Computed values

compound  symmetry  theory  remark  E_f [eV atom⁻¹]
Sc2FeCo3  R-3m  HSE  -  -0.29
SrMnNiGe2  C2  HSE  doubtful: it includes the strain energy of another functional's geometry  -0.29
Ir2Ni4Sn2C  P4/mmm  DFT-LDA  -  -0.03
FeAlO4  I41md  OFR2  doubtful: it includes the strain energy of another functional's geometry  -1.92
Cu2HgSnSeS2Te  Cm  HSE  -  -0.35
Fe7Pt  I4/mmm  HSE  doubtful: it includes the strain energy of another functional's geometry  -0.14
TaRh3Co3Al  Amm2  GGA-PBEsol  -  -0.30
CdCoO2  P4/mmm  HSE  doubtful: it includes the strain energy of another functional's geometry  -1.13
SrAu3Sn  P4/nmm  HSE  -  -0.49
Ge2CdO2I2  C2/m  r2SCAN+rVV10  -  -0.99
BaRhIrSn2  P4/nmm  r²SCAN  -  -0.59
RbAgSiBr6  P312  DFT-LDA  -  -1.15